r²SCAN on r²SCAN+rVV10 geometries predicts that a surface In atom (bonded to 6 O; 0.8 Å below the surface's top heavy atom) of adsorbate-free In2O3(111) in the bixbyite structure has a Bader charge of In (ground state) of 1.92 e and a Bader charge of In (with the core hole, counting its charge) of 2.36 e.
r²SCAN+rVV10 predicts that a full inhibitor layer of acetylacetone (enol) (bound by Hacac → C5H7O2* + ½ H2) on clean (0001) facet of Ru (1.57 nm² slab cell, inhibitor loading 2.5 molecules/nm²) (remark: this method missed its lab check on layers' densities and losses) has a mean reaction energy per molecule of -1.94 eV and a reaction energy of putting back the most weakly held molecule of -1.13 eV.
rev-vdW-DF2//r²SCAN+rVV10 predicts that the reaction [C4H9S]* + Hf(NMe2)4 → NMe2* + [C4H9S]Hf(NMe2)3 (Hf(NMe2)4 = tetrakis(dimethylamido)hafnium) at a full inhibitor layer of butanethiol (bound by BuSH + OH* → C4H9S* + H2O; 2.7 per nm²), less one molecule per cell, on amorphous TiO2 with 4.1 OH/nm² (1.46 nm² supercell) (remark: not checked against measurements; one patch of a glass that a learned potential made) has a reaction energy (from the separated reactants to the separated products) of -0.04 eV.
HISS gives the Pt_{Ga} defect in gallium monoarsenide (spin magnetic moments of 2 and 3 μB in charge states +1 and 0, respectively) (remark: the spin is unsure; such values missed their lab check) a relaxation energy (charge +1, from the geometry of charge 0) of 0.11 eV, a Huang Rhys factor (charge +1, from the geometry of charge 0) of 7.1, an effective phonon energy (charge +1, along the +1/0 configuration coordinate) of 14 meV, a relaxation energy (charge 0, from the geometry of charge +1) of 0.12 eV, a Huang Rhys factor (charge 0, from the geometry of charge +1) of 7.6 and an effective phonon energy (charge 0, along the +1/0 configuration coordinate) of 15 meV.
LAK on r²SCAN geometries predicts that an In atom (bonded to 5 O; to 6 O without the defect; 2.59 Å from the defect) at an O vacancy (charge 0; the missing O was bonded to 3 In and 1 Ga; nearest metals Ga at 1.4 Å, In at 1.9 Å, In at 2.2 Å, In at 2.6 Å and Ga at 3.4 Å) in amorphous InGaZnO4 (remark: such values missed their lab check, which had only other elements; a learned potential made the glass) has a quadrupole coupling C_Q of ¹¹⁵In of -144 MHz.
PBEsol (partly with r²SCAN force constants) + T-matrix and Boltzmann transport predicts that the Re_{Ge} defect in germanium (q = -1, without phonon-carrier scattering) (remark: the same calculation in r2SCAN missed its lab check on dopants that give free carriers; the host's gap nearly or wholly closes in this functional) has a lattice thermal conductivity at 300 K (1e17 defects/cm³) of 49.8 W/(m K), a lattice thermal conductivity at 300 K (1e18 defects/cm³) of 49.3 W/(m K), a lattice thermal conductivity at 300 K (1e19 defects/cm³) of 45.0 W/(m K), a lattice thermal conductivity at 300 K (1e20 defects/cm³) of 31.2 W/(m K) and a lattice thermal conductivity at 300 K (1e21 defects/cm³) of 13.8 W/(m K).
scalar-relativistic r²SCAN gives the nickel–antimony neutral-atom pair in isolation (lowest state found, E(AB) − E(A) − E(B)) (remark: not checked against measurements) an interaction energy (2.2 Å apart) of -2.050 eV.
PBE0-D3(BJ) predicts that the gas-phase reaction Ge(SiH3)Cl3 → Ge(SiH3)Cl2 + Cl has a bond dissociation enthalpy at 298 K of 372.1 kJ/mol and a reaction entropy at 298 K and 1 bar of 150 J/(mol K).
ωB97M-V/SMD//B3LYP-D4 with 12 explicit outer waters predicts that [MnCl2(OH)(H2O)2]- (solvent: water) (trigonal bipyramidal, sextet) has a total intrinsic atomic orbital charge on the outer waters of -0.29 e.
HSE06-D3(BJ)//r²SCAN+rVV10 gives the reaction AlCH3(g) → AlCH3* (adsorption of a growth species) on clean AlN(11-20) surface (1.07 nm² supercell) (remark: not checked against measurements) an adsorption energy (negative if bound) of -3.19 eV.
r²SCAN+rVV10 predicts that the band of the Si-H stretch of SiH3 bonded to Si (the lower in wavenumber of 2 such; one mode per cell) at the reacting site after the step SiH4(g) → SiH3* + H* (at an atom of a step's edge and the lower terrace's nearest (bare Si and bare C); with very narrow terraces) on otherwise H-covered 4H-SiC(000-1) with bilayer steps (cell area 2.6 nm²) (remark: the product may have lower forms) has a harmonic wavenumber of 2157 cm-1, an anharmonic wavenumber (Morse estimate) of 2078 cm-1 and a harmonic wavenumber with D in place of H of 1544 cm-1.
PBEsol at r²SCAN's lattice predicts that interstitial H in α-quartz SiO2 (space group P3221) (charge +1, C1 symmetry, local vibrational mode: the highest of 2, mainly a stretch of O-H) (remark: may depend on the cell's size and k-points; rough, as the stretch pulls hard on its neighbours) has a harmonic wavenumber of 2661 cm-1.
r²SCAN predicts that an O atom (bonded to 3 Ga; 2.86 Å from the defect) at interstitial H (charge -1; as H on metal; nearest metals Ga at 1.5 Å, Ga at 2.9 Å, Ga at 2.9 Å, Ga at 3.0 Å and Ga at 3.3 Å) in amorphous Ga2O3 (remark: not checked against measurements; a learned potential made the glass; usually not the lowest form at this charge; without the cell's charged background, about 0.2 eV higher per unit of positive charge; with the core hole its sign may differ) has an initial-state O 1s binding-energy shift (relative to its element's mean in the defect-free film) of -0.32 eV and an initial-state O 1s binding-energy shift (relative to the same atom without the defect) of -0.35 eV.
r²SCAN+rVV10 gives an O vacancy with added 2 H near the interface of amorphous HfO2 on monolayer WSe2 (2.0 Å into the amorphous HfO2 from interface 1) (remark: one site in one model; the defect moves or rebonds away from this site; includes a wider rearrangement of the stack; a lower structure may be missing; the passivant doesn't stay bonded at the defect; a nearby site is lower; a lower state of another sort isn't counted; an unsure charge correction; not checked against measurements) a binding energy (positive if bound) relative to 2 free H atoms (Fermi level at the VBM of monolayer WSe2) of 5.86 eV.
TASK on r²SCAN geometries gives Si3Ge (P-4m2) with In on 1.04% of the Si sites (3.8×10²⁰ cm⁻³) (ordered alloy, periodic array of neutral dopants, site beside 2 Si and 2 Ge, at the undoped r2SCAN lattice, site symmetry mm2, no spin-orbit coupling) (remark: the same calculation in HSE06 missed its lab check; another form is close in energy, and other methods may prefer it) an optical effective mass along c (undoped host with as many holes in rigid bands) of 0.293 m_e and an optical effective mass perpendicular to c (undoped host with as many holes in rigid bands) of 0.296 m_e.
r²SCAN with a full core hole gives an O atom (neighbours Ga at 1.88 Å (which has 4 O), Zn at 2.00 Å (4 O), Zn at 2.01 Å (4 O), Zn at 2.18 Å (4 O)) in In-Ga-Zn oxide (amorphous, 5:1:6 metal atomic ratio) (defect-free quenched configuration #1, spectral broadening 1 eV, measured ZnO peak used as the energy calibration standard) (remark: not checked against measurements; a learned potential made the glass) a peak cross-section of the O K-edge absorption (1st of 3 peaks) of 1.16 Mb, a peak cross-section of the O K-edge absorption (2nd of 3 peaks) of 1.12 Mb and a peak cross-section of the O K-edge absorption (3rd of 3 peaks) of 0.49 Mb.
PBEsol ΔSCF on r²SCAN+rVV10 geometries predicts that a Ga atom (in C4H10Ga; bonded to 2 C, and to 2 Si and 2 Ti of the surface) of reacted GaEt3 (split into C4H10Ga (on Si and Ti) and C2H5 (on Si and Ti)) on TiSi2(001) (Strukturbericht C54, clean surface) (areal coverage of 0.64 per square nanometer) (remark: not checked against measurements; the thin slab distorts; the surface is metastable, as it has a lower form; other products may be lower) has a core-level Ga 2p3/2 binding-energy shift (relative to Ga bonded to 3 C in gaseous GaEt3, after adding the adsorbate-free surface's work function) of -2.29 eV.
transition-state theory on rev-vdW-DF2//r²SCAN+rVV10 predicts that MoO2Cl2 adsorbed on a full inhibitor layer of ethanol (bound by EtOH + OH* → C2H5O* + H2O; 4.7 per nm²), less one molecule per cell, on amorphous Ta2O5 with 4.7 OH/nm² (1.27 nm² periodic slab, gas held at 10 Pa) (remark: not checked against measurements; one patch of a glass that a learned potential made; the slab has a lower form; with estimated vibrations) has a log10 of the equilibrium fractional coverage by the intact molecule, ignoring reactions (400 °C) of -8.0.
B2GP-PLYP-D3(BJ)//ωB97X-D3(BJ) predicts that the gas-phase reaction e + TiS → Ti⁺ + S + 2e (remark: not checked against measurements) has a thermochemical threshold energy at 0 K of 11.33 eV.
harmonic transition-state theory on r²SCAN+rVV10//rev-vdW-DF2 predicts that the reaction CH2CC* → CHCC* + H* on Mo(321) (remark: the same calculation in rev-vdW-DF2 missed its lab check on barriers) has a log10 of the forward rate constant in s⁻¹ (200 °C) of 8.4, a log10 of the forward rate constant in s⁻¹ (300 °C) of 9.2, a log10 of the forward rate constant in s⁻¹ (400 °C) of 9.8 and a log10 of the backward rate constant in s⁻¹ (300 °C, per site at unit coverages) of 2.9.
optB88-vdW//rev-vdW-DF2 gives the reaction Ti(CH3CH(CH3)O)4* + H* → Ti(CH3CH(CH3)O)3* + CH3CH(CH3)OH* on Al-terminated γ-TiAl(110) (remark: this method puts whole depositions too far uphill) a reaction energy (each species adsorbed separately) of 1.58 eV.
rev-vdW-DF2 gives CH2CH(ads) → C2H2(ads) + H(ads) on Si-terminated IrSi(011) (axes b < a < c) (remark: not checked against measurements) a reaction energy (each species adsorbed separately) of 0.19 eV.
LC-ωPBE-D3(BJ)/SMD//B3LYP-D4 gives the aqueous oxidation of the Si-Si bond of SiH3-SiH3 (a cluster model of silicon) by H2O2 (extra explicit H2O: 3, etchant: 1 mol/L, reaction type: multistep oxidation) (remark: this method missed its lab check; the change with temperature is unreliable) a log10 of the Eyring rate per bond in s⁻¹ (80 °C, 1 mol/L of etchant) of -11.9.
ωB97X-D3(BJ) predicts that the product complex for the gas-phase ligand-exchange reaction Zn(CH3)2 + BH3 → ZnH(CH3) + BH2CH3 (S = 0) has an entropy at 298 K and 1 bar relative to the separated reactants of -130.0 J/(mol K), a Zn-B distance (additional bond between the two reactants) of 2.15 Å, a Zn-B Mayer bond order (additional bond between the two reactants) of 0.26, a Zn-H distance (additional bond between the two reactants) of 1.76 Å, a Zn-H Mayer bond order (additional bond between the two reactants) of 0.40 and a total Hirshfeld charge on the first reactant's atoms of 0.24 e.